DFT results

r2SCAN meta-GGA run on chalcopyrite zinc germanium arsenide [I-42d], Pb-on-Ge substitution, 1 out of 10 finished: energy of substitution = 0.60 eV
HSE06 hybrid DFT run on orthorhombic ZnSiN2 [Pna21], In substituting for Si, 1 in 8 (remark: doubtful: the cell isn't fully relaxed) finished: energy of substitution = 6.61 eV
r2SCAN meta-GGA run on Ba2Pt8As [Cm], Sr substituting for Ba, 1 in 6 finished: energy of substitution = -0.17 eV
r2SCAN-L run on UNi4Zn [F-43m], Hf-on-U substitution, 1 out of 4 (remark: doubtful: it includes the strain energy of another functional's geometry) finished: energy of substitution = -0.90 eV
DFT (PBEsol) run on ZnIn2S2Se2 [P1], P-on-S substitution (site 2 of 2), 1 out of 10 finished: energy of substitution = 2.05 eV
HSE06 hybrid DFT run on Ca2Pt3AlSi4 [C222], Ni-on-Pt substitution (4-fold site), 1 out of 9 (remark: doubtful: it includes the strain energy of another functional's geometry) finished: energy of substitution = 1.36 eV
PET-OMat-S (machine-learned potential) run on Sc2IrCu [Fm-3m], W substituting for Sc, 1 in 16 finished: energy of substitution = 2.28 eV
r2SCAN meta-GGA run on Ti4Co [I4/m], Ir-on-Co substitution, 1 out of 5 finished: energy of substitution = -1.81 eV
DFT (PBEsol) run on LaGe2TaO8 [I-4], Al-on-Ge substitution (site 1 of 2), 1 out of 4 finished: energy of substitution = -1.27 eV
HSE06 hybrid DFT run on TiIrAl5 [P4/mmm], Ag substituting for Ir, 1 in 4 (remark: doubtful) finished: energy of substitution = 3.62 eV
SevenNet-l3i5 (machine-learned potential) run on Mg2LaNbN4 [Pmn21], Ce substituting for La, 1 in 4 finished: energy of substitution = -0.20 eV
vdW-DF2 run on Hg5ZnTe6 [P3m1], Cd-on-Hg substitution (site 3 of 5), 1 out of 15 (remark: doubtful: it includes the strain energy of another functional's geometry) finished: energy of substitution = -1.03 eV
rVV10 run on Ta2Se [P4/nmm], Pt-on-Ta substitution (13-fold site), 1 out of 16 finished: energy of substitution = -0.17 eV
SevenNet-l3i5 (machine-learned potential) run on In2Ga2P3As [Cm], Al-on-In substitution (next to 4 P), 1 out of 8 finished: energy of substitution = -0.88 eV
r2SCAN meta-GGA run on V7Rh [I4/mmm], Zr substituting for V (next to 1 Rh and 13 V), 1 in 28 finished: energy of substitution = 1.54 eV
PET-OMat-S (machine-learned potential) run on CaAsSe3 [P1], Si substituting for As (site 1 of 2), 1 in 6 finished: energy of substitution = 0.24 eV
r2SCAN meta-GGA run on Ba2MgPtO6 [Fm-3m], Sn substituting for Mg, 1 in 4 finished: energy of substitution = 0.73 eV
AM05 run on Sr3MgP [Pm-3m], Se substituting for P, 1 in 8 (remark: doubtful: it includes the strain energy of another functional's geometry) finished: energy of substitution = -1.22 eV
PET-OMat-S (machine-learned potential) run on TaMnRh6 [P4/mmm], Nb-on-Ta substitution, 1 out of 4 finished: energy of substitution = 0.33 eV
BEEF-vdW run on purple plague (AuAl2) [Fm-3m], Rh substituting for Al, 1 in 32 (remark: doubtful: it includes the strain energy of another functional's geometry) finished: energy of substitution = 0.57 eV
PET-OMat-S+D3(BJ) (machine-learned potential) run on ZrSn2S2Se4 [P3m1], Bi-on-Sn substitution (next to 3 S and 3 Se), 1 out of 8 finished: energy of substitution = 0.98 eV
DFT-LDA run on TiSn3S7Se [R3m], Bi-on-Sn substitution, 1 out of 6 (remark: doubtful: it includes the strain energy of another functional's geometry) finished: energy of substitution = 0.98 eV
DFT (PBEsol) run on Rh2InSi [P4/mmm], Cd substituting for In, 1 in 8 finished: energy of substitution = -0.16 eV
HSE06 hybrid DFT run on GeSi12C3 [Cm], B-on-C substitution (site 1 of 3), 1 out of 6 (remark: doubtful: it includes the strain energy of another functional's geometry) finished: energy of substitution = -0.96 eV